DFT results

According to HSE06 on r2SCAN+rVV10 geometries, (Ga,Ta)-codoped Hf0.5Zr0.5O2 in the non-polar Pbcn phase, with Ga on 6.25% and Ta on 6.25% of cation sites (cell and ions relaxed to zero stress, single Hf14Zr14Ga2Ta2O64 SQS cell) (remark: not checked against measurements) has a theoretical bandgap (counting any defect levels) of 5.76 eV.
According to LDA, a parallel bilayer of HfS2 on H-MoTe2 in AbA BcA stacking (registry given bottom first, anions in caps, strained to a shared lattice constant a) (remark: not checked against measurements; rough, as the gap is nearly or fully closed) has a theoretical bandgap of 0.01 eV.
At the HSE06 level, free-standing 2H-MoS2 monolayer with Re at the S site (remark: the spin is unsure; such sites, shapes and spins missed their lab check) shows a μ_spin, net, at charge -1 of 4 μB.
According to ωB97M-V//ωB97X-D3(BJ), the gas-phase DEA reaction ZrH2F + e⁻ → ZrH2 + F⁻ (remark: not checked against measurements) has a reaction threshold energy from thermochemistry at 0 K of 3.60 eV.
According to DD-RSH-CAM, Ti_Ga in GaAs (gallium arsenide) (remark: this method missed its lab check on levels) has a zero-phonon line energy E_ZPL for capture of a hole by the defect with charge -1 of 1.19 eV, a lattice relaxation energy for hole capture by the -1 charge state of 0.12 eV, a ⟨ħω⟩ (h⁺ capture, initial q = -1) of 27 meV, a lower bound on the electron–phonon coupling strength (Huang–Rhys S) for hole capture at defect charge -1 of 4.4, a classical activation energy for non-radiative capture of a hole by the defect with charge -1 of 2.42 eV and a peak emission energy Eem for hole capture at charge -1 (if radiative) of 1.07 eV.
According to rev-vdW-DF2, HfCp2Me2 adsorbed on Ru(0001), with a quarter layer of O in hcp hollows (2×2) (coverage 0.99 per nm², intact) (remark: at best metastable, as a reacted form is lower in r2SCAN+rVV10) has a shortest adsorbate–surface C–Ru distance of 2.16 Å.
According to optB88-vdW//rev-vdW-DF2, an adlayer of SiF on the Si termination of NiSi2(111) (lateral cell area: 1.15 nm²) (remark: not checked against measurements; lies above a mixture of thinner and denser layers in rev-vdW-DF2) has an adsorbate formation energy, averaged over all adsorbates at 2.6/nm², with respect to HF(g), SiH4(g) and H2(g) of -1.35 eV.
According to r2SCAN + spin-orbit coupling + Boltzmann transport with a constant mean free path, D022 niobium trialuminide (DFT-r2SCAN optimised crystal structure) (remark: not checked against measurements) has an orbital MR (B ⊥ I, Bλ = 100 T nm, three-axis average) of 2.1 %, an orbital MR (B ⊥ I, Bλ = 1000 T nm, three-axis average) of 82 %, an orbital Δρ/ρ (B ∥ I, three-axis average, Bℓ = 100 T nm) of 0.32 % and an orbital Δρ/ρ (B ∥ I, three-axis average, Bℓ = 1000 T nm) of 5.6 %.
According to r2SCAN+rVV10, a free-standing (110) film of 8 cation layers cut from polar orthorhombic (Pca21) HfO2 (polar axis c, at +3% biaxial strain, bare) (remark: not checked against measurements) has a specific surface energy (mean of both faces, relative to the equally strained crystal) of 1.90 J/m^2, an energy relative to the unstrained bulk monoclinic (P21/c) phase of 698.8 meV per cation, a parent-crystal energy at the film's strain, referenced to the bulk monoclinic P21/c phase at zero strain of 125.8 meV per cation and an absolute vacuum-level difference between the two surfaces of 0.00 eV.
According to B2GP-PLYP-D3(BJ)//ωB97X-D3(BJ), the gas-phase dissociative electron attachment e⁻ + CHFClBr → CHFCl⁻ + Br (remark: not checked against measurements) has a reaction threshold energy from thermochemistry at 0 K of 1.62 eV.
According to r2SCAN+rVV10, bilayer WSe2 (0° twist, sliding from AbA BcB to AbA CaC) (sites labeled bottom to top, uppercase for anions and lowercase for cations) (remark: this method missed its lab check) has a shear domain wall thickness in the FK model of 4.45 nm.
At the r2SCAN+rVV10 level, non-polar orthorhombic (Pbcn) HfO2 with Ce on 12.5% of the cation sites, with the dopants filling adjacent cation planes in turn, normal to the polar phase's c axis (fully relaxed Hf28Ce4O64 supercell) (remark: not checked against measurements) shows a ΔE vs. Pca2_1 of 61.9 meV per formula unit.